According to LDA, InGa<sub>2</sub>AlAs<sub>4</sub> (R3m) (remark: without LO-TO splitting) has a top optical phonon of 368 cm-1.

At the MACE-MPA-0 (machine-learned potential) level, Cr<sub>3</sub>Cu<sub>2</sub> (I4/mmm) (under 4 GPa) (remark: doubtful: it relaxed to a cell whose proportions differ from the given one's by over 8%; without LO-TO splitting) shows a top optical phonon of 248 cm-1.

According to PBEsol, Fr<sub>2</sub>MoOBr<sub>5</sub> (I4mm) has a mean electron mass of 1.33 m_e.

According to PBEsol, Cd<sub>4</sub>Zn<sub>4</sub>S<sub>7</sub>Se (P3m1) (in the unit cell of Mg<sub>4</sub>Zn<sub>4</sub>S<sub>7</sub>Se) (remark: without LO-TO splitting) has a top optical phonon of 357 cm-1.